Calculated properties

[r²SCAN] baddeleyite-type HfO2, lutetium dopant on a hafnium site neighboring a sulfur dopant on an oxygen site, lowest-energy configuration for each charge state (remark: not checked against measurements): relaxation volume of the defect with charge +3, electron chemical potential at the VBM = 10.1 Å^3, relaxation volume in charge state +3 with the Fermi level at the conduction band minimum = 12.7 Å^3, change in formation energy per unit tensile biaxial strain in the (001) plane for charge state +3 with the Fermi level at the valence band maximum = -263 meV/%, ∂E_form/∂ε for [100] uniaxial loading with free lateral relaxation, tensile strain positive, charge +3, Fermi energy at the VBM = -34 meV/%
[BEEF-vdW on rescaled rev-vdW-DF2 geometries] B diffusion in Ir toward the stepped (211) surface, initial state: most stable subsurface site down to 2.15 Å, final state: most stable surface site, 1.4 B atoms nm⁻² (remark: not checked against measurements; the saddle leads to a state with a displaced host atom): overall energy barrier without zero-point correction = 0.62 eV
[r2SCAN+rVV10] amorphous Si40O40N18C10H14 cell representing SiOCN with 11 at.% H, reaction Si-O + HCl → Si-Cl + H-O of one molecule with one Si-O bond, one representative 1.66 Å bond in a 120° Si–O–Si linkage, with 2 O, 1 N and 1 C ligands on the attacked Si and 2 Si on the leaving O (remark: the glass is a bond-switching model): ZPE(pre-reaction complex) − ZPE(free molecule) − ZPE(empty glass) = 0.07 eV, change in zero-point energy on reaction (from the free molecule and the empty glass) = 0.14 eV
[HSE06] ordered Hf0.5Zr0.5O2 (Pc), fluorine dopant on an oxygen site neighboring a lanthanum dopant on a zirconium site, polar orthorhombic phase, Hf and Zr in alternate (001) planes, charge +1, spin 1/2, on the O site with 2 Hf and 1 Zr at a mean 2.11 Å, about C1 symmetry, nucleus: O with 1 O at 2.07 Å, 1 Hf at 2.09 Å, 1 Zr at 2.12 Å and 1 La at 2.32 Å, with the most spin (remark: a lower, rearranged state exists): smallest-magnitude principal value of the ¹⁷O hyperfine tensor = 24.7 MHz, ¹⁷O HFC principal value A_ii (second largest in magnitude) = 25.5 MHz, largest-magnitude principal value of the ¹⁷O hyperfine tensor = -234 MHz, core-polarisation term of the isotropic ¹⁷O HFCC = 74.1 MHz
[r²SCAN] amorphous indium-gallium oxide (1:2 In:Ga), O atom (bonded to 3 Ga; 3.97 Å from the defect) at interstitial H (charge -1; as a hydroxyl; nearest metals Ga at 2.3 Å, Ga at 2.5 Å, Ga at 2.5 Å, Ga at 2.6 Å and In at 3.0 Å) (remark: not checked against measurements; a learned potential made the glass; metals trap two of the electrons, and in HSE06 such forms are almost never as stable as charge +1; includes a lasting rearrangement of the glass; without the cell's charged background, about 0.2 eV higher per unit of positive charge; with the core hole its sign may differ): initial-state oxygen 1s core-electron binding energy minus its mean value in the film without defects = 0.13 eV, initial-state O 1s core-level shift (CLS) from the same atom's binding energy in the pristine structure = -0.12 eV
[detailed balance with unit sticking on r2SCAN+rVV10//rev-vdW-DF2] CHCCHO adsorbed on Rh(100) (remark: the same calculation in rev-vdW-DF2 missed its lab check on binding energies): log10 of the desorption rate constant in s⁻¹ at 200 °C = -29.0, log10 of the desorption rate constant in s⁻¹ at 300 °C = -20.6, log10 of the desorption rate constant in s⁻¹ at 400 °C = -14.7
[RPBE//r2SCAN+rVV10] Ge(100)-(2×1) with each dimer carrying SH on one atom and H on the other, SH always on the same side of the row, reaction S-H* + Si2Cl6 → S-Si(SiCl3)Cl2* + HCl (first ligand exchange; SiCl3 = trichlorosilyl), 1.28 nm² supercell (remark: r2SCAN+rVV10 missed its lab check on barriers): transition-state energy relative to the adsorbed state = 1.88 eV, saddle-point energy relative to the separated reactants = 2.15 eV, barrier for the back reaction of the adsorbed products = 0.54 eV, energetic span of the reaction path, desorption included (largest rise from any state to a later one) = 2.15 eV
[HSE06] regular As-As bond with added NH near the interface of Al2O3 on As-terminated In0.5Ga0.5As(001), 1.2 Å below the upper Al2O3/As-terminated In0.5Ga0.5As(001) interface (interface 1), in the In0.5Ga0.5As (remark: one site in one model; this method missed its lab check): a_iso (75As, atom with the most spin, q = +1) = 27.3 MHz
[r2SCAN+rVV10] P4mm PbZr0.5Ti0.5O3(001) ferroelectric capacitor with SrO-terminated SrVO3(001) top and bottom electrodes in short circuit, 17 cation planes thick, ending in (Zr,Ti)O2, ordered alloy, cubic perovskite SrVO3 strained to fit the film, abrupt single-domain model, at the interface that the polarization points away from (remark: not checked against measurements): vertical distance between the outermost film cations and the electrode's surface plane = 2.14 Å, buckling of the first electrode layer = 0.28 Å, areal charge density σ of the nearer electrode half from Bader analysis = 2.52 e/nm², mean QTAIM charge of the outermost O atoms in the film = -1.33 e, maximum height of the film's O atoms above its outermost cation plane = 0.34 Å
[HSE06 (partly with r2SCAN force constants) + T-matrix and Boltzmann transport] ZnInGaO4 (R3m), La on Zn's site, ordered model, charge +1, no free-carrier scattering, 1e20 defects/cm³ (remark: the same calculation in r2SCAN missed its lab check on dopants that give free carriers; the defect's scattering is probably a little low; the real, disordered material conducts heat much less well): mean phonon-defect scattering rate at 0.5 THz (force-constant perturbation only) = 0.24 ns⁻¹, mean phonon-defect scattering rate at 1 THz (force-constant perturbation only) = 4.7 ns⁻¹, mean phonon-defect scattering rate at 1.5 THz (force-constant perturbation only) = 52 ns⁻¹, mean phonon-defect scattering rate at 2 THz (force-constant perturbation only) = 100 ns⁻¹
[r2SCAN on HSE06 geometries] MgO, palladium dopant on a magnesium site, charge +1, spin 1/2, about D4h symmetry: N↑ − N↓ summed over all Mg atoms = 0.01 electrons, N↑ − N↓ summed over all O atoms = 0.38 electrons, N↑ − N↓ summed over all Pd atoms = 0.60 electrons
[PBEsol ΔSCF on r2SCAN geometries] monoclinic Ga2O3, tin dopant on a gallium site neighboring hydrogen at an interstitial site, charge 0, on the Ga site with 6 O at 1.94 to 2.07 Å, atom: O with 2 Ga at 1.86 Å and 1 Sn at 2.03 Å, 2.0 Å from the defect (remark: such values missed their lab check): O 1s core-level shift relative to the same site in the perfect crystal = 0.35 eV, O 1s binding energy minus its site-averaged value in the defect-free lattice = 0.46 eV
[optB86b-vdW] a parallel bilayer of H-WTe2 on GaS in AbbA CaC stacking, sites lettered from the bottom, anions in capitals, strained to a common lattice (remark: not checked against measurements): electrostatic potential difference (vacuum above minus vacuum below) = 48.8 mV, rigid-layer shear mode frequency = 16.3 1/cm, interlayer breathing frequency ω_LB in the rigid-layer model = 26.3 1/cm
[r²SCAN] InGaZnO4 (R3m) with La on 6.25% of the Zn sites (7.7×10²⁰ cm⁻³), crystal with Ga and Zn in separate layers, periodic array of neutral dopants, at the undoped r2SCAN lattice (remark: not checked against measurements): mean stress-free linear lattice strain = 0.494 %, fractional change in the c lattice constant if the supercell were relaxed = 0.981 %, strain normal to the c axis if the cell were allowed to relax = 0.250 %, relative change in lattice parameter per unit dopant concentration = 6.44 Å^3, calculated ΔE_g from dopant-induced strain only = -0.069 eV
[HISS] cubic In2O3, zinc dopant on an indium site neighboring an indium monovacancy, In sites: CN = 6 to O, d_avg = 2.18 Å, and CN = 6 to O, d_avg = 2.19 Å, M = 3 μB (q = +1), 2 μB (q = 0) (remark: the same atoms are lower as another defect; the spin is unsure; such values missed their lab check): E_em^vert (e⁻ capture, initial q = +1) = 1.00 eV, vertical optical ionization energy, electron to the conduction band, initial charge state 0 = 3.43 eV
[r²SCAN] amorphous Ga-Zn oxide (Ga:Zn = 1:2), Zn atom (bonded to 4 O; to 3 O without the defect; 3.29 Å from the defect) at an O vacancy (charge +2; the missing O was bonded to 3 Zn; nearest metals Zn at 2.1 Å, Zn at 2.7 Å, Zn at 2.7 Å, Ga at 3.2 Å and Zn at 3.3 Å) (remark: such values missed their lab check; a learned potential made the glass; includes a lasting rearrangement of the glass): C_Q (e²qQ/h) of ⁶⁷Zn = 29.6 MHz, asymmetry parameter η of the electric field gradient tensor = 0.43
[rev-vdW-DF2//r2SCAN+rVV10] adsorbate-free InAs(110), reaction Zn (adatom) + In (top layer) → Zn (top layer) + In (adatom) (incorporation of an adatom), 1.57 nm² supercell (remark: not checked against measurements): E_inc (negative = favorable) = -0.49 eV
[BEEF-vdW on rescaled rev-vdW-DF2 geometries] subsurface interstitial H under the Mo(111) surface, the most weakly bound atom of an adsorbed layer of 15.5 H atoms/nm² (8 per cell), with the others left on the surface, most stable site 2.15 to 4.3 Å deep (remark: the same calculation in rev-vdW-DF2 missed its lab check on pure metals): energy relative to the H adatom = 0.80 eV
[HSE06] Ge dangling bond with mixed back-bonding (two Si, one Ge) near SiO2-covered relaxed Si0.5Ge0.5(001), 0.5 Å into the Si0.5Ge0.5 from interface 2, total charge 0, reaction: Ge• + NH3 → Ge-NH2 + H (remark: one path at one site in one model; the bonds that change differ from those named; the released atom ends up bonded, not free; not checked against measurements): transition-state energy relative to the isolated neutral dangling bond and gas-phase NH3 = 1.19 eV, E_FS relative to neutral DB + NH3(g) = 0.75 eV
[r2SCAN+rVV10] ferroelectric Pca2_1 ZrO2(001) film sandwiched between Ti-terminated TiN(111) electrodes under short-circuit conditions, 8 cation planes thick, rock-salt TiN strained to fit the film, abrupt single-domain model, polarization counted from cubic fluorite, with 1/2 O removed and 1/2 F added for each outermost cation at its top interface, polarized away from the top interface, planes counted from the interface that the polarization points away from (remark: not checked against measurements): average Bader charge of the cations in cation plane 7 = 2.63 e, average Bader charge of the cations in cation plane 8 = 1.90 e
[RPBE on rescaled r2SCAN geometries] orthorhombic PtSi (Pnma), unsupported 1.68-nm-thick nanosheet with (100) faces, made, 24-atomic-layer slab, Si-terminated on both sides, unrelaxed spacing of 0.96 Å to the subsurface Pt layer: DOS at E_F = 0.276 states/(eV atom)
[HSE06 ΔSCF on r2SCAN geometries] amorphous InGaZnO_x (In/Ga/Zn molar ratio 3/1/1), in the absence of defects (remark: such values missed their lab check; a learned potential made the glass): Δ⟨E_B(O 1s) − E_B(Ga 2p)⟩ relative to crystalline β-Ga2O3, mean of 8 quenched samples = -0.40 eV, change in the mean binding-energy difference O 1s minus Ga 2p relative to crystalline β-Ga2O3, lowest of 8 quenched samples = -0.46 eV, shift of the mean BE(O 1s) − BE(Ga 2p) versus crystalline β-Ga2O3, maximum over 8 quenched samples = -0.32 eV, 1σ spread of the change in the mean binding energy difference (O 1s − Ga 2p) across 8 quenched samples = 0.04 eV, change in the mean O 1s − In 3d binding-energy difference relative to crystalline In2O3, mean over 8 quenched samples = -0.02 eV, change in the mean O 1s − In 3d binding-energy difference relative to crystalline In2O3, lowest of 8 quenched samples = -0.11 eV
[CCSD(T)//ωB97X-D3(BJ)] gaseous TaOBr, name: bromooxotantalum (remark: not checked against measurements; a ground state's spin is unsure; lacks much of the ion's spin-orbit lowering): AEA = 2.02 eV
[HSE06] zinc-blende ZnS, gold dopant on a zinc site, lowest-energy configuration for each charge state (remark: not checked against measurements): P_min (q = 0), lowest principal value of the elastic dipole tensor P_ij (P > 0 for expansion) = -0.3 eV, intermediate eigenvalue of the elastic dipole tensor in charge state 0 (positive for lattice expansion) = 3.1 eV, largest eigenvalue of the defect force-dipole tensor at charge 0 (positive when the defect expands the lattice) = 4.6 eV